Simulation summary

dangling bond on an As atom bonded to two Ga atoms and one In atom close to the In0.5Ga0.5As(110)/Al2O3 interface, 1.0 Å into the In0.5Ga0.5As from interface 1, the upper (110) face of In0.5Ga0.5As against Al2O3, total charge 0, reaction: among the atoms of As• + HCl, a step that breaks As-Ga, Al-O, Al-O, Al-O, Al-Cl and O-H and forms As-Cl, Ga-O, Al-O, Al-H, O-Al, Al-O and Al-H
functional: r²SCAN
remark: one path at one site in one model; may include a change elsewhere in the stack; the reactants have a lower arrangement; not checked against measurements
relative energy of the initial state (zero: separated neutral dangling bond and HCl gas molecule): 0.22 eV

•Si≡Si3 defect near the HfSiO4/Si(001) interface, 0.6 Å into the Si from interface 1, the upper (001) face of Si against HfSiO4, total charge 0, reaction: among the atoms of Si• + HCl, a step that breaks Cl-H and forms Si-H
functional: RPBE
remark: one path at one site in one model; not checked against measurements
relative energy of the initial state (zero: separated neutral dangling bond and HCl gas molecule): 1.32 eV

a Ge dangling bond (backed by three Si) near the interface of SiO2 on relaxed Si0.75Ge0.25(001), 0.5 Å into the Si0.75Ge0.25 from interface 2, total charge 0, reaction: Ge• + HCl → Ge-Cl + H
functional: RPBE
remark: one path at one site in one model; the released atom ends up bonded, not free; not checked against measurements
relative energy of the initial state (zero: separated neutral dangling bond and HCl gas molecule): 0.56 eV
TS energy referenced to the separated reactants, neutral dangling bond and gas-phase HCl: 1.40 eV
EFS − E(DB⁰) − E(HCl, gas): 0.74 eV

a Si dangling bond (backed by three C) near the interface of nitrided SiO2 on the polar faces of 4H-SiC, 0.7 Å into the 4H-SiC from interface 1, the Si face, (0001), of 4H-SiC against nitrided SiO2, total charge 0, reaction: Si• + HCl → Si-Cl + H
functional: r²SCAN+rVV10
remark: one path at one site in one model; not checked against measurements
relative energy of the initial state (zero: separated neutral dangling bond and HCl gas molecule): 0.40 eV
TS energy referenced to the separated reactants, neutral dangling bond and gas-phase HCl: 0.54 eV
EFS − E(DB⁰) − E(HCl, gas): -0.07 eV
asymptotic reaction energy (separated reactants to separated products): 0.00 eV